polar orthorhombic (Pca21) ZrO2 with Er on 6.25% of the cation sites and compensating vacancies on 1.56% of the O sites, (111) film at +2% biaxial strain, one quasi-random Zr30Er2O63 cell by r2SCAN+rVV10 -> average effective coordination number of Er 6.4, mean bond length at Er sites 2.268 Å, average effective coordination number of Zr 6.5, mean bond length at Zr sites 2.151 Å, average effective coordination number of O 3.3, mean bond length at O sites 2.156 Å
Pca2₁ Hf₀.₅Zr₀.₅O₂ with 6.25% Er on cation sites, compensated by vacancies on 1.56% of O sites, (111) thin film under 0% biaxial strain, one quasirandom Hf₁₅Zr₁₅Er₂O₆₃ supercell by r2SCAN+rVV10 -> average effective coordination number of Er 6.4, mean bond length at Er sites 2.248 Å, average effective coordination number of Hf 6.7, mean bond length at Hf sites 2.131 Å, average effective coordination number of Zr 6.6, mean bond length at Zr sites 2.142 Å